* InGaZnO₄ in a low-density amorphous state at 5.24 g/cm³, O atom (bonded to 2 Ga and 1 Zn; 3.52 Å from the defect) at interstitial H (charge +1; as a hydroxyl; nearest metals Ga at 2.4 Å, Ga at 2.5 Å, Ga at 2.5 Å, Ga at 2.6 Å and Zn at 2.8 Å): r²SCAN (remark: not checked against measurements; a learned potential made the glass; without the cell's charged background, about 0.2 eV higher per unit of positive charge; with the core hole its sign may differ) initial-state chemical shift of the O 1s binding energy from its mean in the defect-free film 0.32 eV, ΔEB(O 1s, initial state) with respect to the same site in the defect-free cell 0.20 eV